PBEsol + Boltzmann transport with a constant mean free path run on Lu3Ni6Si2 [Im-3m], r²SCAN geometry (remark: the same calculation in r2SCAN missed its lab check) finished: ordinary weak-field Hall coefficient at 295 K (negative if electron-like) = -6.96 ×10⁻¹⁰ m³/C
r2SCAN + Boltzmann transport with a constant mean free path run on SrAu3Ge [P4/nmm], r2SCAN structure (remark: this method missed its lab check) finished: ordinary weak-field Hall coefficient at 295 K (negative if electron-like) (field along a) = -3.38 ×10⁻¹⁰ m³/C, ordinary weak-field Hall coefficient at 295 K (negative if electron-like) (field along c) = -1.97 ×10⁻¹⁰ m³/C, ordinary weak-field Hall coefficient at 295 K (negative if electron-like) (averaged over directions) = -2.91 ×10⁻¹⁰ m³/C
r2SCAN + SOC + Boltzmann transport with a constant relaxation time run on RhPb [P6/mmm], r2SCAN structure (remark: the same calculation in r2SCAN missed its lab check on Hall coefficients for a constant mean free path; so anisotropic that a polycrystal's value can lie far from the mean) finished: ordinary weak-field Hall coefficient at 295 K (negative if electron-like) (field along a) = 2.93 ×10⁻¹⁰ m³/C, ordinary weak-field Hall coefficient at 295 K (negative if electron-like) (field along c) = -14.4 ×10⁻¹⁰ m³/C, ordinary weak-field Hall coefficient at 295 K (negative if electron-like) (averaged over directions) = -2.86 ×10⁻¹⁰ m³/C
r2SCAN + Boltzmann transport with a constant relaxation time run on BaMgGe [P4/nmm], r²SCAN geometry (remark: this method missed its lab check on Hall coefficients for a constant mean free path; its Fermi surface is small, so slight doping could change this greatly; the mean Hall coefficient's sign depends on the scattering that is assumed; so anisotropic that a polycrystal's value can lie far from the mean) finished: ordinary weak-field Hall coefficient at 295 K (negative if electron-like) (field along a) = -17.0 ×10⁻¹⁰ m³/C, ordinary weak-field Hall coefficient at 295 K (negative if electron-like) (field along c) = -36.7 ×10⁻¹⁰ m³/C, ordinary weak-field Hall coefficient at 295 K (negative if electron-like) (averaged over directions) = -23.6 ×10⁻¹⁰ m³/C
PBEsol + Boltzmann transport with a constant mean free path run on SrPdSi [P2_13], r²SCAN geometry (remark: the same calculation in r2SCAN missed its lab check) finished: ordinary weak-field Hall coefficient at 295 K (negative if electron-like) = 11.4 ×10⁻¹⁰ m³/C
r2SCAN + Boltzmann transport with a constant relaxation time run on YRuSi [Pnma], r2SCAN-relaxed structure, b < a < c (remark: this method missed its lab check on Hall coefficients for a constant mean free path; so anisotropic that a polycrystal's value can lie far from the mean) finished: ordinary weak-field Hall coefficient at 295 K (negative if electron-like) (field along a) = 1.05 ×10⁻¹⁰ m³/C, ordinary weak-field Hall coefficient at 295 K (negative if electron-like) (field along b) = 8.30 ×10⁻¹⁰ m³/C, ordinary weak-field Hall coefficient at 295 K (negative if electron-like) (field along c) = 3.90 ×10⁻¹⁰ m³/C, ordinary weak-field Hall coefficient at 295 K (negative if electron-like) (averaged over directions) = 4.42 ×10⁻¹⁰ m³/C
r2SCAN + SOC + Boltzmann transport with a constant mean free path run on Au3Cd5 [I4/mcm], r2SCAN structure (remark: the same calculation in r2SCAN missed its lab check) finished: ordinary weak-field Hall coefficient at 295 K (negative if electron-like) (field along a) = -4.10 ×10⁻¹⁰ m³/C, ordinary weak-field Hall coefficient at 295 K (negative if electron-like) (field along c) = -8.65 ×10⁻¹⁰ m³/C, ordinary weak-field Hall coefficient at 295 K (negative if electron-like) (averaged over directions) = -5.62 ×10⁻¹⁰ m³/C
HSE06 + Boltzmann transport with a constant relaxation time run on TaH2 [Fm-3m], r²SCAN geometry (remark: the same calculation in r2SCAN missed its lab check on Hall coefficients for a constant mean free path) finished: ordinary weak-field Hall coefficient at 295 K (negative if electron-like) = -1.55 ×10⁻¹⁰ m³/C
PBEsol + Boltzmann transport with a constant mean free path run on ScNiGe [Pnma], r2SCAN-relaxed structure, b < a < c (remark: the same calculation in r2SCAN missed its lab check; so anisotropic that a polycrystal's value can lie far from the mean) finished: ordinary weak-field Hall coefficient at 295 K (negative if electron-like) (field along a) = 3.59 ×10⁻¹⁰ m³/C, ordinary weak-field Hall coefficient at 295 K (negative if electron-like) (field along b) = 2.43 ×10⁻¹⁰ m³/C, ordinary weak-field Hall coefficient at 295 K (negative if electron-like) (field along c) = 2.25 ×10⁻¹⁰ m³/C, ordinary weak-field Hall coefficient at 295 K (negative if electron-like) (averaged over directions) = 2.76 ×10⁻¹⁰ m³/C
r2SCAN + Boltzmann transport with a constant relaxation time run on CaAuIn [Pnma], r2SCAN-relaxed structure, b < a < c (remark: this method missed its lab check on Hall coefficients for a constant mean free path) finished: ordinary weak-field Hall coefficient at 295 K (negative if electron-like) (field along a) = 3.75 ×10⁻¹⁰ m³/C, ordinary weak-field Hall coefficient at 295 K (negative if electron-like) (field along b) = -5.62 ×10⁻¹⁰ m³/C, ordinary weak-field Hall coefficient at 295 K (negative if electron-like) (field along c) = -2.91 ×10⁻¹⁰ m³/C, ordinary weak-field Hall coefficient at 295 K (negative if electron-like) (averaged over directions) = -1.59 ×10⁻¹⁰ m³/C
r2SCAN + SOC + Boltzmann transport with a constant relaxation time run on NaBi [P4/mmm], r²SCAN geometry (remark: the same calculation in r2SCAN missed its lab check on Hall coefficients for a constant mean free path; without dispersion, so weakly bound layers or chains may lie too far apart; the lattice has imaginary phonons at 295 K in one or more functionals; a component's sign depends on the scattering that is assumed; so anisotropic that a polycrystal's value can lie far from the mean) finished: ordinary weak-field Hall coefficient at 295 K (negative if electron-like) (field along a) = -2.43 ×10⁻¹⁰ m³/C, ordinary weak-field Hall coefficient at 295 K (negative if electron-like) (field along c) = -1.20 ×10⁻¹⁰ m³/C, ordinary weak-field Hall coefficient at 295 K (negative if electron-like) (averaged over directions) = -2.02 ×10⁻¹⁰ m³/C
PBEsol + Boltzmann transport with a constant mean free path run on Ta2N [P-3m1], r²SCAN geometry (remark: the same calculation in r2SCAN missed its lab check) finished: ordinary weak-field Hall coefficient at 295 K (negative if electron-like) (field along a) = -0.625 ×10⁻¹⁰ m³/C, ordinary weak-field Hall coefficient at 295 K (negative if electron-like) (field along c) = -1.11 ×10⁻¹⁰ m³/C, ordinary weak-field Hall coefficient at 295 K (negative if electron-like) (averaged over directions) = -0.786 ×10⁻¹⁰ m³/C
HSE06 + Boltzmann transport with a constant relaxation time run on epsilon1-Cu3Ge [Pmmn], DFT-r2SCAN optimised structure, a_0 < c_0 < b_0 (remark: the same calculation in r2SCAN missed its lab check on Hall coefficients for a constant mean free path) finished: ordinary weak-field Hall coefficient at 295 K (negative if electron-like) (field along a) = 0.904 ×10⁻¹⁰ m³/C, ordinary weak-field Hall coefficient at 295 K (negative if electron-like) (field along b) = 0.254 ×10⁻¹⁰ m³/C, ordinary weak-field Hall coefficient at 295 K (negative if electron-like) (field along c) = 1.07 ×10⁻¹⁰ m³/C, ordinary weak-field Hall coefficient at 295 K (negative if electron-like) (averaged over directions) = 0.741 ×10⁻¹⁰ m³/C
HSE06 + Boltzmann transport with a constant mean free path run on YZn3 [Pnma], r2SCAN-relaxed structure, b < a < c (remark: the same calculation in r2SCAN missed its lab check) finished: ordinary weak-field Hall coefficient at 295 K (negative if electron-like) (field along a) = 2.21 ×10⁻¹⁰ m³/C, ordinary weak-field Hall coefficient at 295 K (negative if electron-like) (field along b) = 0.743 ×10⁻¹⁰ m³/C, ordinary weak-field Hall coefficient at 295 K (negative if electron-like) (field along c) = 5.70 ×10⁻¹⁰ m³/C, ordinary weak-field Hall coefficient at 295 K (negative if electron-like) (averaged over directions) = 2.88 ×10⁻¹⁰ m³/C
HSE06 + Boltzmann transport with a constant mean free path run on ZrTi2O [Cmmm], at the r2SCAN equilibrium geometry, lattice constants ordered c < a < b (remark: the same calculation in r2SCAN missed its lab check; the mean Hall coefficient's sign depends on the scattering that is assumed) finished: ordinary weak-field Hall coefficient at 295 K (negative if electron-like) (field along a) = -0.556 ×10⁻¹⁰ m³/C, ordinary weak-field Hall coefficient at 295 K (negative if electron-like) (field along b) = 1.12 ×10⁻¹⁰ m³/C, ordinary weak-field Hall coefficient at 295 K (negative if electron-like) (field along c) = -2.85 ×10⁻¹⁰ m³/C, ordinary weak-field Hall coefficient at 295 K (negative if electron-like) (averaged over directions) = -0.761 ×10⁻¹⁰ m³/C
r2SCAN + Boltzmann transport with a constant mean free path run on BaAl2Ge2 [I4/mmm], r²SCAN geometry (remark: this method missed its lab check) finished: ordinary weak-field Hall coefficient at 295 K (negative if electron-like) (field along a) = 21.1 ×10⁻¹⁰ m³/C, ordinary weak-field Hall coefficient at 295 K (negative if electron-like) (field along c) = -5.31 ×10⁻¹⁰ m³/C, ordinary weak-field Hall coefficient at 295 K (negative if electron-like) (averaged over directions) = 12.3 ×10⁻¹⁰ m³/C
r2SCAN + SOC + Boltzmann transport with a constant relaxation time run on cubic Laves phase SrPd2 [Fd-3m], r2SCAN structure (remark: the same calculation in r2SCAN missed its lab check on Hall coefficients for a constant mean free path; the mean Hall coefficient's sign depends on the scattering that is assumed) finished: ordinary weak-field Hall coefficient at 295 K (negative if electron-like) = 0.359 ×10⁻¹⁰ m³/C
r2SCAN + SOC + Boltzmann transport with a constant mean free path run on CsCl-type ScCd, r²SCAN geometry (remark: the same calculation in r2SCAN missed its lab check) finished: ordinary weak-field Hall coefficient at 295 K (negative if electron-like) = 1.35 ×10⁻¹⁰ m³/C
PBEsol + Boltzmann transport with a constant mean free path run on SrCd2Ge2 [I4/mmm], r²SCAN geometry (remark: the same calculation in r2SCAN missed its lab check; the mean Hall coefficient's sign depends on the scattering that is assumed) finished: ordinary weak-field Hall coefficient at 295 K (negative if electron-like) (field along a) = -0.074 ×10⁻¹⁰ m³/C, ordinary weak-field Hall coefficient at 295 K (negative if electron-like) (field along c) = -0.918 ×10⁻¹⁰ m³/C, ordinary weak-field Hall coefficient at 295 K (negative if electron-like) (averaged over directions) = -0.355 ×10⁻¹⁰ m³/C
HSE06 + Boltzmann transport with a constant relaxation time run on Ni5Al3 [Cmmm], at the r2SCAN equilibrium geometry, lattice constants ordered c < a < b (remark: the same calculation in r2SCAN missed its lab check on Hall coefficients for a constant mean free path) finished: ordinary weak-field Hall coefficient at 295 K (negative if electron-like) (field along a) = -0.391 ×10⁻¹⁰ m³/C, ordinary weak-field Hall coefficient at 295 K (negative if electron-like) (field along b) = -2.50 ×10⁻¹⁰ m³/C, ordinary weak-field Hall coefficient at 295 K (negative if electron-like) (field along c) = -0.390 ×10⁻¹⁰ m³/C, ordinary weak-field Hall coefficient at 295 K (negative if electron-like) (averaged over directions) = -1.09 ×10⁻¹⁰ m³/C
r2SCAN + SOC + Boltzmann transport with a constant mean free path run on Nb3Be2 [P4/mbm], r²SCAN geometry (remark: the same calculation in r2SCAN missed its lab check) finished: ordinary weak-field Hall coefficient at 295 K (negative if electron-like) (field along a) = 1.48 ×10⁻¹⁰ m³/C, ordinary weak-field Hall coefficient at 295 K (negative if electron-like) (field along c) = 3.65 ×10⁻¹⁰ m³/C, ordinary weak-field Hall coefficient at 295 K (negative if electron-like) (averaged over directions) = 2.20 ×10⁻¹⁰ m³/C
HSE06 + Boltzmann transport with a constant relaxation time run on ZrGe2 [Cmcm], at the r2SCAN equilibrium geometry, lattice constants ordered c < a < b (remark: the same calculation in r2SCAN missed its lab check on Hall coefficients for a constant mean free path; so anisotropic that a polycrystal's value can lie far from the mean) finished: ordinary weak-field Hall coefficient at 295 K (negative if electron-like) (field along a) = -29.2 ×10⁻¹⁰ m³/C, ordinary weak-field Hall coefficient at 295 K (negative if electron-like) (field along b) = -2.84 ×10⁻¹⁰ m³/C, ordinary weak-field Hall coefficient at 295 K (negative if electron-like) (field along c) = -33.7 ×10⁻¹⁰ m³/C, ordinary weak-field Hall coefficient at 295 K (negative if electron-like) (averaged over directions) = -21.9 ×10⁻¹⁰ m³/C
HSE06 + Boltzmann transport with a constant mean free path run on Sc3MgRu2 [P4/mmm], r²SCAN geometry (remark: the same calculation in r2SCAN missed its lab check) finished: ordinary weak-field Hall coefficient at 295 K (negative if electron-like) (field along a) = 4.96 ×10⁻¹⁰ m³/C, ordinary weak-field Hall coefficient at 295 K (negative if electron-like) (field along c) = -0.275 ×10⁻¹⁰ m³/C, ordinary weak-field Hall coefficient at 295 K (negative if electron-like) (averaged over directions) = 3.21 ×10⁻¹⁰ m³/C
PBEsol + Boltzmann transport with a constant relaxation time run on cubic Laves phase TaBe2, r²SCAN geometry (remark: the same calculation in r2SCAN missed its lab check on Hall coefficients for a constant mean free path; the mean Hall coefficient's sign depends on the scattering that is assumed) finished: ordinary weak-field Hall coefficient at 295 K (negative if electron-like) = -1.46 ×10⁻¹⁰ m³/C